{"formula": "V2AlC", "sg": "P63/mmc", "case": "Mg on Al's site", "xc": "r²SCAN", "remark": "not checked against measurements", "dissolution energy of Mg with elemental bulk Mg and Al as reference states [eV]": 1.18}
{"formula": "atomic Cl adsorbed on Al/Cu-terminated η2-CuAl(001) (axes b < c < a)", "xc": "rev-vdW-DF2", "remark": "this method missed its lab check", "Ead (negative = bound) [eV]": -4.06, "formation energy w.r.t. HCl(g) + H₂(g) [eV]": -1.78}
{"formula": "Au", "sg": "Fm-3m", "case": "vacancy-assisted Sb migration, substituting for Au, as a complex with a vacant Au site", "xc": "r²SCAN", "remark": "this method missed its lab check on differences between solutes", "diffusion activation energy at the equilibrium vacancy concentration [eV]": 0.77, "Q at fixed vacancy concentration [eV]": 0.34}
{"formula": "gaseous SnMe(NMe2)3", "case": "name: tris(dimethylamido)(methyl)tin", "xc": "binary-encounter-Bethe (BEB) theory on Hartree-Fock orbitals with an ωB97M-V threshold", "remark": "this method missed its lab check", "σ_max (total electron-impact ionization) [Å²]": 29.9}
{"formula": "Al(CH₃)₂Cl* → Al(CH₃)Cl* + CH₃* on the (110) face of CoAl, Al/Co-terminated, with 6.6 CO nm⁻² preadsorbed", "case": "0.91 nm² surface supercell", "xc": "harmonic transition-state theory on RPBE//rev-vdW-DF2", "remark": "the saddle has no imaginary mode on a rigid slab; the layer rearranges into a higher form than its reference, and a lower one may exist; may be too fast, as any rise to the separated fragments isn't counted; the reactant is unbound in this method, so this means little", "log10 k_fwd (s⁻¹) at 200 °C": 1.9, "log10 k_fwd (s⁻¹) at 300 °C": 3.6, "log10 k_fwd (s⁻¹) at 400 °C": 4.7}
{"formula": "TaN", "sg": "P-6m2", "case": "Cl migration by the interstitial mechanism, at rest Cl takes a site of N and pushes that atom out, in the fastest direction, along [001]", "xc": "r²SCAN + harmonic transition-state theory", "remark": "not checked against measurements; the small cell strains the interstitial, raising its energy; the small cell strains the saddle, raising its energy; a lower path may have been missed; most of the impurity would be trapped at vacancies, so a measured diffusivity would be lower; reaching this path from the most stable site may cost more", "log10 diffusivity (m²/s, T = 100 °C)": -62.7, "log10 diffusivity (m²/s, T = 400 °C)": -37.8, "log10 diffusivity (m²/s, T = 800 °C)": -26.2, "effective activation energy of diffusivity, −kB d(ln D)/d(1/T), at 400 °C [eV]": 4.13, "log10 of the diffusion pre-exponential factor D0 (m²/s) at 400 °C": -6.8}
{"formula": "WF₆ adsorbate on Ge(111) with a complete Ge–H termination layer", "case": "associative (non-dissociative) adsorption at 0.80 nm⁻²", "xc": "RPBE-D3//r²SCAN+rVV10", "remark": "not checked against measurements; the gap nearly closes, so it's sensitive to the cell and method", "energy of adsorption, negative when adsorption is favorable [eV]": -0.31}
{"formula": "α-cristobalite SiO2(101) with 4.9 single silanols per nm²", "case": "band of the bend of OH bonded to Hf and Si (the higher in wavenumber of 2 such; one mode per cell) at the reacting site after the step Ta-O-H* + HfCl4 → Ta-O-HfCl3* + HCl (earlier: TaCl5 binds at O-H and loses Cl as HCl, then H2O replaces the grafted group's Cl with OH, releasing HCl (four times)), 1.6 nm² cell", "xc": "PBEsol", "remark": "such values missed their lab check in r2SCAN+rVV10; the product may have lower forms", "harmonic vibrational frequency [cm-1]": 1040}
{"formula": "nitrogen vacancy near the a-Al₂O₃/a-Si₃N₄ interface", "case": "site in the amorphous Si₃N₄ film, 5.2 Å off interface 2, CN = 3 (Si)", "xc": "TASK", "remark": "one site in one model; not converged with the cell's size; the same calculation in HSE06 missed its lab check", "thermodynamic charge-state transition energy (-1/-3) measured from the valence band top of amorphous Si₃N₄ [eV]": 2.35}
{"formula": "Mn substituting for Al at the Σ11 (113)[1-10] symmetric tilt grain boundary in L12 Al3Sc", "case": "one solute atom per 1.11 nm²", "xc": "PBEsol", "remark": "not checked against measurements", "Rice-Wang change in work of separation per solute atom, solute at its most stable site on either fracture surface (negative if embrittling) [eV]": 0.33}
{"formula": "substitutional N on the O site near the amorphous Al₂O₃/bixbyite In₂O₃(001) interface", "case": "2.5 Å from interface 1, on the bixbyite In₂O₃ side", "xc": "r²SCAN", "remark": "one site in one model; includes a wider rearrangement of the stack; an unsure charge correction; the same calculation in HSE06 missed its lab check", "+5/+4 thermodynamic transition level with respect to the VBM of bixbyite In₂O₃ [eV]": 0.34, "+4/0 thermodynamic transition level with respect to the VBM of bixbyite In₂O₃ [eV]": 0.95}
{"formula": "amorphous In-Ga-O with In:Ga = 1:1", "case": "O atom (bonded to 2 In and 1 Ga; to 3 In and 1 Ga without the defect; 3.33 Å from the defect) at interstitial H (charge -1; as a hydroxyl; nearest metals In at 2.4 Å, Ga at 2.6 Å, In at 2.8 Å, Ga at 3.1 Å and Ga at 3.3 Å)", "xc": "LAK on r²SCAN geometries", "remark": "such values missed their lab check; a learned potential made the glass; metals trap two of the electrons, and in HSE06 such forms are almost never as stable as charge +1", "¹⁷O quadrupolar coupling constant C_Q [MHz]": 5.07}
{"formula": "O diffusion along the coincident-site Ir(111)/Al₂O₃(0001) heterointerface (Al-terminated α-Al₂O₃)", "case": "3:1 supercell match, relative rotation 30°, with the strain (-1.1% and -1.1%) applied to Al₂O₃", "xc": "r²SCAN", "remark": "this method missed its lab check; an idealized interface; the cell's two interfaces act on each other across the thin layer", "Q ∥ [-101] (incl. any defect formation) [eV]": 1.06, "Q ∥ [1-21] (incl. any defect formation) [eV]": 1.06, "minimum activation energy over directions, referenced to bulk diffusion [eV]": -1.81, "segregation-corrected activation energy difference, Qgb + E_seg − Q_bulk (easiest direction) [eV]": -3.56}
{"formula": "interstitial Mg in amorphous Zn₂SiO₄", "case": "mean of per-cell minimum-energy sites", "xc": "r²SCAN+rVV10 on r²SCAN geometries", "remark": "not checked against measurements; a learned potential made the glass; charge or spin leaves the guest in some cells; a charge between them is left out, as it didn't stay on the guest", "transition level (+2/0) above Ev [eV]": 2.33}
{"formula": "a free-standing (100) film of 2 cation layers cut from α-PbO2-type (Pbcn) GeO2", "case": "indexed on a 4.3 × 5.3 × 4.8 Å cell, bare", "xc": "r²SCAN+rVV10", "remark": "this method missed its lab check; the film left that phase as it relaxed, and what it became depends on the search", "relative change in interlayer spacing from the bulk value for cation layers 1 and 2 (layer 1 at the surface, mean of the two faces) [%]": -7.9}
{"formula": "orthorhombic (Pca2_1) ZrO₂(001) ferroelectric capacitor with Mo(110) electrodes at zero bias", "case": "8 cation planes thick, bcc Mo strained to fit the film, abrupt single-domain model, polarization counted from cubic fluorite, with 1/2 O removed and 1/2 F added for each outermost cation at its top interface, polarized away from the top interface", "xc": "PBEsol on r²SCAN+rVV10 geometries", "remark": "not checked against measurements; includes any change in the interface's reconstruction", "energy change from the stoichiometric interface (relative to O2 and F2 at 0 K, uncorrected) [eV per O replaced]": 0.49}
{"formula": "Be-doped GaAlAs₂ (P-4m2, 6.25% of Ga sites substituted, 6.8×10²⁰ cm⁻³)", "case": "atomically ordered alloy, neutral dopants on a regular lattice, r2SCAN cell of the dopant-free crystal, SOC off", "xc": "HSE06 on r²SCAN geometries", "remark": "this method missed its lab check", "c-axis optical mass m*_opt (undoped host, rigid bands, same hole concentration) [m0]": 0.467, "conductivity effective mass perpendicular to c for the undoped host with rigid bands at the same hole concentration [m0]": 0.471}
{"formula": "a-InGaZnO₄ (low density, 5.53 g/cc)", "case": "In atom (neighbours O at 2.08, 2.13, 2.13, 2.22 and 2.39 Å; nearest metal Zn at 3.13 Å; 2.81 Å from the defect) at an O vacancy with one H 3.2 Å away (charge 0; as H on metal; the missing O was bonded to 3 In and 1 Ga; the metals nearest to the vacant site are In at 1.9 Å, Zn at 2.1 Å, In at 2.3 Å, Ga at 3.0 Å and Ga at 3.5 Å)", "xc": "HSE06 on r²SCAN geometries", "remark": "a learned potential made the glass; this form is never the stable one in HSE06", "l = 0 component of the spin population in the atom's PAW augmentation sphere [electrons]": 0.011, "atomic p spin population (PAW sphere) [electrons]": 0.006, "d-projected spin population within the atomic PAW sphere [electrons]": 0.001}
{"formula": "TiSi₂", "sg": "Cmcm", "case": "Mn impurity, rich limits from the elemental reference phases or the onset of spontaneous vacancy formation, neglecting secondary compound phases", "xc": "RPBE on r²SCAN geometries", "remark": "not checked against measurements", "equilibrium interstitial diffusion activation energy Q in the Ti-rich limit, measured from its lowest-energy site [eV]": 4.39, "equilibrium interstitial diffusion activation energy Q in the Si-rich limit, measured from its lowest-energy site [eV]": 3.84}
{"formula": "interstitial O in amorphous Ga-Zn oxide (Ga:Zn = 1:2)", "case": "at a site where it rests at charge 0 as a peroxide ion, with O bonded to Zn at 1.97 Å, Ga at 2.21 Å, Zn at 2.24 Å, and O bonded to Zn at 1.93 Å, Zn at 2.00 Å", "xc": "HISS", "remark": "a learned potential made the glass; not checked against measurements, and a related check on crystals missed; a single hole may be bound too weakly; one site in one model; includes a lasting rearrangement of the glass; a lower form of another sort isn't counted", "double acceptor level (-1/-2) below Ec [eV]": 2.60, "double acceptor level (-1/-2) above Ev [eV]": 1.09}
{"formula": "wurtzite CdS", "case": "Mn_Cd defect, optimal growth conditions for doping, Mn at -0.76 eV and Cd at 0 eV on a chemical-potential scale where the pure elements are 0", "xc": "r²SCAN+rVV10 with HSE06 band edges", "remark": "the defect may not keep this charge in a larger cell; not checked against measurements", "ΔEf(q = +2) with the Fermi energy at the VBM [eV]": 0.68}
{"formula": "Ta₂N", "sg": "P-31m", "case": "vacancy-assisted In migration, substituting for Ta, as a complex with a vacant Ta site", "xc": "r²SCAN", "indium Bader net charge in the minimum-energy state [e]": 0.36, "In magnetic moment in the lowest-energy configuration [μB]": 0, "relaxation volume Ω_rel of the lowest-energy state [Å³]": -0.2, "d_min(In-N) in the lowest-energy configuration [angstrom]": 2.33, "d_min(In-Ta) in the lowest-energy configuration [angstrom]": 2.89}
{"formula": "OsAl", "sg": "Pm-3m", "case": "free-standing 0.45 nm thick (100) film, 3 atomic layers, both faces Al-terminated, 300 K, current along [011]", "xc": "RPBE on rescaled r²SCAN geometries", "remark": "not checked against measurements; the relaxation wasn't fully converged", "ballistic conductance normalised to width [G₀/nm]": 3.23, "ballistic electrical conductance divided by cross-section area [×10¹⁵ S/m²]": 0.550, "ballistic G/A as a fraction of the bulk value": 0.413, "conductivity relative to bulk at the same constant relaxation time": 0.317, "percentage of ballistic conductance carried by majority-spin electrons [%]": 72}
{"formula": "the reaction Co(iPr-dad)* → Co(CH3CH(CH3)NCHCNCH(CH3)CH3)* + H* on Co/Si-terminated CoSi2(110)", "case": "iPr-dad: 1,4-diisopropyl-1,4-diazabutadiene", "xc": "harmonic transition-state theory on optB88-vdW//rev-vdW-DF2", "remark": "the same calculation in rev-vdW-DF2 missed its lab check on barriers; the barrier may be too low, as DFT didn't follow the whole path; the barrier may be far too high, as the path may not begin at the reactant's lowest pose", "log10 k_fwd (s⁻¹) at 200 °C": 5.9, "log10 k_fwd (s⁻¹) at 300 °C": 7.3, "log10 k_fwd (s⁻¹) at 400 °C": 8.4, "log10 of the reverse rate constant in s⁻¹ at 300 °C, per site at unit coverages": 7.8}